{"compound": "thermal atomic layer deposition of Ni on Ni(111) from Ni(CH2CHCH2)2 and H2O, with Ni(CH2CHCH2)2 dosed first", "system": "doses: 10 Pa for 2 s then 100 Pa for 10 s, with 5 s purges", "method": "a mean-field microkinetic model on optB88-vdW//rev-vdW-DF2 (worse than guessing on published processes)", "remark": "this model missed its lab check; the model has no sink for the precursor's carbon, so any that stays limits growth; no growth of Ni, with solid C favoured; that may be false, as this functional puts deposition too far uphill", "net Ni GPC at 100 °C [atoms/nm²]": 0.0075}
{"compound": "thermal ALD of NiSi on Ni/Si-terminated NiSi(010) (axes b < a < c) from Ni(tmeda)Cl2, then SiH2I2", "system": "doses: 10 Pa for 2 s then 100 Pa for 10 s, with 5 s purges, tmeda: tetramethylethylenediamine", "method": "a mean-field microkinetic model on rev-vdW-DF2 (worse than guessing on published processes)", "remark": "this model missed its lab check; growth from the precursor alone may be false; the model has no sink for the precursor's carbon, so any that stays limits growth; some by-products' volatility is assumed; saturation is unsure, as dense layers rebuild the surface; by-products leave only because the model's crowding weakens their binding; self-limited growth; the amount may depend on the film's assumed reach", "net Ni GPC at 200 °C [atoms/nm²]": 9.0, "net Si GPC at 200 °C [atoms/nm²]": 9.1}